First-principles data

When GeSnSeTe (P63mc) is calculated with DFT (LDA) (remark: doubtful: it includes the strain energy of another functional's geometry), the energy of formation is -0.02 eV/atom. We ran SG4 on SnHgSTe (I-4m2) and found that its energy of formation is -0.18 eV/atom. We ran hybrid DFT (HSE06) on Hf6CuTeSe (P-6) and found that its energy of formation is -0.49 eV/atom. We ran DFT (r2SCAN) on LaCdSrBaTe4 (Imma) (Imma-ordered, unlike-pair fraction 50%) and found that its energy of formation is -1.54 eV/atom. When Sm3InO (Pm-3m) is calculated with DFT (r2SCAN), the energy of formation is -1.59 eV/atom. When Mo4Rh8Co3Ru (Cm) is calculated with MACE-MPA-0 (machine-learned potential), the energy of formation is -0.15 eV/atom. We ran SevenNet-0 (machine-learned potential) on SnHf3O8 (Cmmm) and found that its energy of formation is -2.98 eV/atom. When Zn7S3Te4 (R3m) is calculated with DFT (r2SCAN), the energy of formation is -0.67 eV/atom. We ran DFT (r2SCAN) on HfZr2SrBa2O9 (P-3m1) and found that its energy of formation is -3.67 eV/atom. When tetragonal SrC2 is calculated with DFT (PBEsol), the energy of formation is 0.09 eV/atom. Experiment gives it a formation enthalpy of -18 kcal/mol, or -0.26 eV/atom (298 K). We ran MACE-MPA-0 (machine-learned potential) on SrCu2SiSe4 (I222) and found that its energy of formation is -0.73 eV/atom. We ran MACE-MPA-0 (machine-learned potential) on Ru4CuAl5 (P4/mmm) and found that its energy of formation is -0.61 eV/atom.